{"formula": "thermal ALD of iridium films on the Ir(111) substrate from the amidinate [Ir(Me-amd)(CO)2] with consecutive O2 and CH3OH steps", "case": "doses: 10 Pa for 2 s then 100 Pa for 10 s then 100 Pa for 10 s, with 5 s purges, Me-amd: N,N'-dimethylacetamidinate", "xc": "a mean-field microkinetic model on optB88-vdW//rev-vdW-DF2 (worse than guessing on published processes)", "remark": "this model missed its lab check; the model has no sink for the precursor's carbon, so any that stays limits growth; unlimited, CVD-like growth from an endless supply of gas, with solid C favoured; the outcome rests on a by-product's vapour pressure, which is very unsure", "net Ir growth per cycle (400 °C) [atoms/nm²]": 400}